DFT-PBEsol gives a (101) slab of Ti5Sb3 (approx. thickness 7 Å, Nb instead of the outermost Ti) an average nearest-neighbor distance ⟨dNN⟩ of 2.732 Å, a height difference Δz between the highest and lowest atoms of 5.695 Å and a dNN between a substituted site and the rest of the film of 2.746 Å.
DFT (LDA) predicts that LaTa2Fe3 (space group P4/mmm) has an electronic density of states near the Fermi level (within about 0.2 eV) of 0.850 states/eV per atom.
hybrid DFT (HSE06) gives NaPSe3 (space group P-1) a formation energy of -0.50 eV atom⁻¹.
DFT (r2SCAN) gives a Si_As center (site 3 of 3) in Al7P2As5 (space group Imm2) (1 in every 10 substituted) an a of 3.946 Å, a lattice parameter b of 27.94 Å, a unit-cell edge length c of 5.648 Å, a ⟨d⟩ from the doped site to its 4 NNs of 2.448 Å and a lattice volume change on a per-atom basis of 0.237 %.
PET-OMAD-S (machine-learned potential) predicts that CaInClBr2 (space group Cmcm) has a lowest q = 0 optical phonon frequency ν_opt (minus sign if imaginary) of 32.49 cm-1.
TASK predicts that the (100) face of MgH2OCl2 (space group Pnma) (t_film = 8.8 Å) has an EA of 0.44 eV.
SevenNet-0 (machine-learned potential) gives AgBi3O4Br2 (space group Amm2) a formation energy of -1.08 eV atom⁻¹.
Experiment gives Sn (phase not stated) a work function of 4.4 eV (value at 0 K). hybrid DFT (HSE06) predicts that the (0001) face of hcp Sn (t_film = 10.6 Å) has an electron work function of 4.17 eV.